crystal & system & theory & remark & intrinsic-atomic-orbital (IAO) charge of Ga (ground state) [e] \\
\hline
a-SiO2/a-InGaZnO4 stack (model 2) & Ga atom (bonded to 4 O at 1.82 to 1.89 Å; 3.7 Å from the defect's centre; 1.5 Å into the amorphous InGaZnO4 from the interface) at C on O's site with added F (charge +5; 4.4 Å into the amorphous InGaZnO4 from the interface) in a stack & HSE06 & one small model of the interface; includes a wider rearrangement of the stack; an unsure alignment; atoms move off their sites & 1.12 \\